DFT results

At the r²SCAN level, Sb2 Y1 Zn1 (P4/nmm, #129) (spin-restricted) shows a computed E_gap of 0.00 eV.